Calculated properties

According to harmonic transition-state theory on r²SCAN+rVV10//rev-vdW-DF2, the reaction Ni(Me-amd)2* → Ni(CH3NC(CH3)NCH2)(Me-amd)* + H* on Ni/Si-terminated NiSi(111) precovered with 5.2 Cl per nm² (1.54 nm² cell, Me-amd: N,N'-dimethylacetamidinate) (remark: the same calculation in rev-vdW-DF2 missed its lab check on clean surfaces' barriers; the layer rearranges into a higher form than its reference, and a lower one may exist; the search may have missed a lower arrangement of the layer; may be too fast, as any rise to the separated fragments isn't counted) has a lg(k_fwd/s⁻¹) at 200 °C of 3.4, a lg(k_fwd/s⁻¹) at 300 °C of 5.1, a lg(k_fwd/s⁻¹) at 400 °C of 6.3 and a log10 of the reactive sticking coefficient at 300 °C, neglecting site blocking by the layer of 0.0. At the r²SCAN+rVV10 level, anatase TiO₂(001) with 0.8 O nm⁻² substituted by S, starting from the clean surface (periodic surface cell, 1.28 nm² in area) (remark: from a provisional projection; the starting surface has a lower form) shows an initial mean ICOHP of intact Ti–O backbonds, surface Ti later bonded to 1 added S of -4.46 eV and a final-state average ICOHP of the unbroken back bonds to O of surface Ti atoms having 1 added S neighbors of -4.61 eV. At the DD-r²SCAN level, the Ga(Al)–V(O) complex in corundum (Al₂O₃) (most favourable atomic arrangement for each defect charge) (remark: not checked against measurements) shows an acceptor level (0/−) above Ev of 8.48 eV, a rate of change with pressure of ET − EV for the (0/-1) level of 29 meV/GPa and a shift per unit pressure of the (0/-1) trap depth measured from the conduction band edge, EC − ET of 21 meV/GPa. At the optB88-vdW//rev-vdW-DF2 level, (CH₃)₂NNH₂ adsorbate on Ru(0001) predosed with 1.3 hfac per square nanometre (1.59 nm² cell, hfac: hexafluoroacetylacetonate) (remark: the same calculation in rev-vdW-DF2 missed its lab check on clean surfaces; the clean surface's cell may differ in width) shows a coverage-induced change in adsorption energy from the clean surface (positive if weaker) of -0.72 eV. At the hybrid DFT (HSE06) level, interstitial H (charge 0; as H on metal; nearest metals Zn at 1.7 Å, Zn at 2.3 Å, Zn at 2.9 Å, Ga at 3.1 Å and In at 3.4 Å) in amorphous InGaZnO4 of low density (5.24 g/cm³) (remark: not checked against measurements; a learned potential made the glass) shows a negative-U indicator E(q) − [E(q+1) + E(q−1)]/2, positive if this form is never stable, counting only the hydride at -1 of 1.91 eV. According to a mean-field microkinetic model on r²SCAN+rVV10//rev-vdW-DF2 (worse than guessing on published processes), thermal ALD of TiSi2 on Si/Ti-terminated C54-TiSi2(131) (axes a < b < c) from Ti(C6H6)2, then SiHCl3, then H2 (doses: 10 Pa for 2 s then 100 Pa for 10 s then 100 Pa for 10 s, with 5 s purges) (remark: this model missed its lab check; the model has no sink for the precursor's carbon, so any that stays limits growth; some by-products' volatility is assumed) has a bottom of the ALD process temperature window, scan of 50–400 °C of 350 °C. According to LC-ωPBE-D3(BJ)/SMD//B3LYP-D4, aqueous V-O scission with F⁻ as the etching species (VO(OH)₂-OVO(OH)₂ cluster for V₂O₅) (+3 explicit H₂O, c(etchant) = 1 mol/L, metal first coordinates the entering group, alternative to the most favorable path found) (remark: this method missed its lab check; a structure keeps a stray imaginary mode; the metal has fewer neighbors than in many solids, so may react far more easily than its film; the metal may hold too few waters; ωB97M-V's barriers on metals are below measured ones; forms with a further bridge, which can be much lower, were left out) has a Gibbs free energy barrier at 25 °C (largest rise from the reactants or any preceding minimum) of 44.8 kJ mol⁻¹. At the r²SCAN molecular dynamics level, one impact of a neutral 25 eV Ar atom on SiO₂ α-quartz (0001) surface with 9.7 geminal SiOH per square nanometre after addition of 5.6 HCl per square nanometre (incident along the normal, on a line that passes 1.41 Å from Cl 2.6 Å above the top and 1.92 Å from H 2.7 Å above the top, slab at 0 K) (remark: not checked against measurements; the total energy wasn't well conserved; one trajectory, not a mean) shows a final kinetic energy of the scattered Ar atom of 1.26 eV, an Ar energy retention on reflection of 5.0 %, a kinetic energy of the HCl (loose before the impact) ejected from the front of 0.43 eV and a rotational and vibrational kinetic energy of the HCl (loose before the impact) ejected from the front (as it comes clear) of 0.12 eV. According to DFT (PBEsol), Al substituting for Mo at the coincidence interface of tetragonal MoSi2(110) with N-terminated TiN(111) (one solute atom per 0.71 nm², matched at 4:9 surface cells, rotated by 0.1°, TiN strained by 0.9% and 0.6%) (remark: the same calculation in r2SCAN missed its lab check; an idealized interface, with no sites tried inside the TiN; a lower, rearranged form isn't counted; the fracture surfaces are metastable) has a ΔW_sep per solute atom (Rice-Wang), solute on the MoSi₂ fracture surface, negative for embrittlement of -1.48 eV. At the hybrid DFT (HSE06) level, the Ca(Al)–Ti(Al) complex in AlN (charge -1, spin 1/2, about Cs symmetry, nucleus: Al with 4 N at 1.86 to 1.90 Å, 3.12 Å from the atom with the most spin, mean of 2 alike) (remark: the isotropic part lacks core polarization) shows an aluminum-27 A-tensor principal value closest to zero of 5.98 MHz, an intermediate-magnitude principal component of A(²⁷Al) of 7.16 MHz and a largest-magnitude principal component of A(²⁷Al) of 9.15 MHz. At the transition-state theory on ωB97M-V//r²SCAN+rVV10 level, the reaction H2S(g) → SH* + H* (dissociative adsorption; SH goes to the Ga atom and H to the As atom) at two bonded surface atoms (bare Ga and bare As) on clean GaAs(110) (1.35 nm² cell) (remark: r2SCAN+rVV10 missed its lab check on barriers) shows a lg(r/s⁻¹) per free surface site, gas → TS, 1 Torr, 400 °C of -1.0, a lg(r/s⁻¹) per free surface site, gas → TS, 1 Torr, 550 °C of -0.3, a lg(r/s⁻¹) per free surface site, gas → TS, 1 Torr, 700 °C of 0.1, a log₁₀ of the first-order rate constant for reaction from the adsorbed state, in s⁻¹, at 400 °C of 4.6, a log₁₀ of the first-order rate constant for reaction from the adsorbed state, in s⁻¹, at 550 °C of 6.1 and a log₁₀ of the first-order rate constant for reaction from the adsorbed state, in s⁻¹, at 700 °C of 7.2. At the PBEsol on r²SCAN+rVV10 geometries level, the short-circuited ZrN(111)/wz-ZnO(0001)/ZrN(111) heterostructure with each electrode terminated by its N plane (single-domain slab with 8 cation planes, ZrN in the NaCl structure strained to fit it, atomically abrupt interfaces) (remark: not checked against measurements; carriers spilled into the film in r2SCAN+rVV10, so barriers and fields reflect a pinned band edge, not the interface) shows a through-thickness electric field in the film (positive along P, negative against it) of -6.5 MV/cm. At the rev-vdW-DF2 level, adsorbed WO₂Cl on tetragonal WSi₂(112) (Si termination, 12.9 O/nm² preadsorbed) (slab area 1.24 × 10⁻¹⁴ cm² per cell) (remark: this method missed its lab check on clean surfaces; the surface itself rearranges; the layer rearranges into a higher form than its reference, and a lower one may exist; may include a further rebuilding of the surface) shows an adsorption energy (negative values indicate binding) of -3.29 eV and a coverage-induced change in adsorption energy from the clean surface (positive if weaker) of 1.51 eV. At the DFT (r2SCAN) level, interstitial O in non-crystalline Ga-Zn oxide of metal ratio Ga:Zn = 2:1 (charge -2, as an oxide ion, with O bonded to Ga at 1.88 Å, Zn at 1.91 Å, Zn at 1.94 Å) (remark: a learned potential made the glass) shows a harmonic frequency of the defect's highest localized mode with the host clamped of 658 cm^-1 and a net atomic charge of that O from Bader analysis of -1.30 e. At the DFT (LDA) level, polar orthorhombic Hf₀.₅Zr₀.₅O₂ doped with 6.25% La (cation-site basis) with both compensating (1.56%) and uncompensated (1.56%) vacancies on the O sites (stress-free, single Hf₁₅Zr₁₅La₂O₆₂ special quasirandom structure, collective polarization reversal through the nonpolar tetragonal intermediate) (remark: not checked against measurements; an electronic state is unsure) shows a polarization reversal barrier of 57.9 meV per formula unit and an energy offset of the reversed-polarization state from the starting state, without dopant migration of 46.0 meV per formula unit. At the PBE0-D3(BJ)/SMD//B3LYP-D4 level, the reaction of H₃PO₄ with Ge(OH)–OGeOH (model compound for GeO) that cleaves the Ge–O linkage in aqueous solution (with 3 extra explicit water molecules and 1 M etchant, via an associative route) (remark: this method missed its lab check; no saddle was found, so a constrained structure stands in for it) shows a relative Gibbs energy of TS1 (Ge-O formation, 25 °C, separated reactants taken as zero) of 10.4 kJ mol⁻¹ and a Gibbs energy of the third transition state relative to the separated reactants (Ge-O forms and Ge-O breaks, 25 °C) of -2.0 kJ/mol. At the rev-vdW-DF2 level, an ordered monolayer of the alkyne C8H6 (R-C≡CH → RCC* + ½ H2, R = phenyl) on clean Ir(111) (packing density 4.49 molecules/nm², 2 per supercell) (remark: this kind of calculation missed its lab check; such changes were mostly too negative) shows a work function difference (coated minus uncoated) of -2.48 eV. At the hybrid DFT (HSE06) level, Fe(La) in hexagonal La₂O₃ (P3̄m1, no. 164) (spin state with total moment 6 μB for defect charge +3 and 7 μB for defect charge +2, metastable form of the defect at charge +3) (remark: the same atoms are lower as another defect; may be a broken-symmetry spin state; the host also self-traps holes; such barriers missed their lab check, and real ones can be far lower) shows a classical barrier to hole trapping by the defect in charge state +2, from configuration-coordinate curves of 0.07 eV. According to HSE06 ΔSCF on r²SCAN geometries, a Zn atom (neighbours O at 1.86, 1.90, 1.99 and 2.21 Å; nearest metal Zn at 2.68 Å; 2.4 Å from the defect) at interstitial H (charge +1; as a hydroxyl; nearest metals Zn at 2.4 Å, Zn at 2.4 Å, Zn at 2.4 Å, Zn at 2.7 Å and Ga at 2.7 Å) in a-Ga-Zn-O (cation ratio Ga:Zn = 1:1) (remark: not checked against measurements; a learned potential made the glass; without the cell's charged background, about 0.2 eV higher per unit of positive charge) has a core-electron binding energy shift ΔCEBE of Zn 2p from the Zn mean in the defect-free film of 0.24 eV. According to hybrid DFT (HSE06), a near-interface Si vacancy in SiO₂/Si(111) (4.0 Å deep on the Si side of interface 1, 4 Si bonds at the site) (remark: one site in one model; shallow levels aren't counted; a nearby site is lower; a lower state of another sort isn't counted) has an equilibrium charge state at EF = E_VBM of Si of 0.00 e and a q(EF = EC), Si of -1 e. At the PBEsol ΔSCF on r²SCAN geometries level, the Ba(Hf)–Si(Hf) complex in monoclinic HfO₂ (charge -2, atom: Ba with 9 O at 2.38 to 3.36 Å, part of the defect) (remark: such values missed their lab check, which had only other elements) shows a Ba 3d core-level binding energy shift relative to substitutional Ba on the Hf site in charge state -2 of 0.51 eV. At the PBE0-D3(BJ) on r²SCAN+rVV10 geometries level, the reaction Al-O + HF → Al-F + H-O of one molecule with one Al-O bond in non-crystalline MgAl₂O₄ (for one 1.76 Å Al–O bond chosen for a low-energy transition state, attacked Al bonded to 4 O, leaving O bonded to 2 Al and 1 Mg at 109° and 151° to that bond) (remark: not checked against measurements; a learned potential made the glass; other bonds change too; the search is unsure in glasses with a metal) shows a pre-reactive complex energy relative to the separated reactants (free molecule and empty glass) of -0.48 eV. At the PBEsol on r²SCAN geometries level, Ni(N) in Ta₄N₃ (I4/mmm, no. 139) (B1-derived structure with ordered vacancies, energetically preferred inequivalent site) (remark: not checked against measurements) shows a solution energy of Ni relative to bulk Ni and N₂ of 4.95 eV. According to r²SCAN+rVV10, the etch step *Mg + *OH + HBr(g) → *Mg-Br + H2O(g) (HBr turning OH into H2O; once the site has reacted with 1 HBr) on unpassivated MgO(100) surface (simulation box with 1.41 nm² in-plane area) (remark: not checked against measurements; includes a rearrangement after desorption) has a desorption energy E_des of the volatile product of 0.28 eV. At the B3LYP-D4/C-PCM level, TS3 for Si–N cleavage in Si(OH)₂F-NHSiH₃ (Si3N4 cluster model) by H₂PO₄⁻ in water (3 further explicit waters, etchant at 1 mol/L, associative path; at this point: Si-N breaks) shows a length of the Si–N bond to the leaving group of 2.789 angstrom and an imaginary frequency (absolute value) of 54 cm^-1. At the DFT (PBEsol) level, a single Au adatom at a close-packed step on the Ta(110) surface (remark: the same calculation in r2SCAN+rVV10 missed its lab check on metal adatoms) shows an adatom binding energy at the foot of the step, relative to the free atom (negative if bound) of -4.909 eV. At the r²SCAN on r²SCAN+rVV10 geometries level, a surface N atom (bonded to H and 3 Si; donating an H bond to O; 1.3 Å below the adsorbate-free surface's top heavy atom) beside reacted acetic acid (split into C2H3O2 (on Si) and H (on N)) on amorphous Si3N4 with 4.3 F and 4.3 NH per nm² (coverage 0.86 per nm²) (remark: one small patch, and a learned potential made the glass; the surface is metastable, as it has a lower form; other products may be lower) shows a ground-state Bader charge of N of -2.07 e and a Bader atomic charge q(N) in the core-hole final state, hole charge counted of -1.65 e. According to HSE06 ΔSCF on r²SCAN+rVV10 geometries, a Cl atom (bonded to Ga of the surface) of reacted SiH2Cl2 (split into SiH2 (on O) and 2 × Cl (on Ga)) on bare (010)-oriented β-Ga₂O₃ surface (θ = 0.73 nm⁻²) (remark: not checked against measurements; the surface is metastable, as it has a lower form; other products may be lower) has an EB(Cl 2p3/2) − EB(Cl 2p3/2, Cl bonded to Si in SiH₂Cl₂ gas) of -1.97 eV. At the r²SCAN+rVV10//rev-vdW-DF2 level, H₂O₂* + Cl* → OOH* + HCl* over Mo(110) at an Cl precoverage of 8.9 per nm² (slab area 1.12 × 10⁻¹⁴ cm² per cell) (remark: the same calculation in rev-vdW-DF2 missed its lab check on clean surfaces' barriers; an adsorbed state may be short-lived; only a state on top of the layer, and a chemisorbed one may have been missed; the saddle has no imaginary mode on a rigid slab; the layer rearranges into a higher form than its reference, and a lower one may exist; a reactant or product has no intact minimum) shows an ETS − EIS, with the reactants adsorbed separately as the initial state of 0.67 eV. At the HSE06 ΔSCF on r²SCAN geometries level, a Ga atom (with a share of the trapped electrons; neighbours O at 1.83, 1.85 and 1.88 Å; nearest metal Zn at 2.70 Å; 1.62 Å from the defect) at an O vacancy (charge 0; the missing O was bonded to 1 Ga and 2 Zn; nearest metals Zn at 1.6 Å, Zn at 1.6 Å, Ga at 1.6 Å, Zn at 3.3 Å and Zn at 3.4 Å) in a-Ga-Zn-O (cation ratio Ga:Zn = 1:2) (remark: not checked against measurements; a learned potential made the glass) shows a core-electron binding energy shift ΔCEBE of Ga 2p from the Ga mean in the defect-free film of -0.61 eV. At the ωB97M-V//r²SCAN+rVV10 level, the ligand transfer F* + SiCl2(CH3)2 → Cl* + SiFCl(CH3)2, which hands Cl to a top In atom (originally bonded to 3 O and 3 F) on fluorinated bixbyite In₂O₃(111) with 3.4 F/nm² (periodic surface cell, 1.78 nm² in area) (remark: not checked against measurements) shows an energy of the deepest well located, relative to the separated reactants of -2.04 eV and an energy change from the most tightly bound state found to the separated products of 0.95 eV. At the ωB97M-V/SMD//B3LYP-D4 level, the TS3 structure on the Si–O cleavage pathway of Si(OSiH₃)F₂-OSiH₃ (a molecular model of SiO₂) reacting with H₃PO₄ in water (2 further explicit waters, etchant at 1 mol/L, associative path; at this point: Si-O breaks) shows a bond order (Wiberg) of the Si–O linkage to the departing fragment of 0.18, a charge of the central Si in Knizia's intrinsic atomic orbital scheme of 2.04 e and a q_IAO(leaving O) of -0.87 e.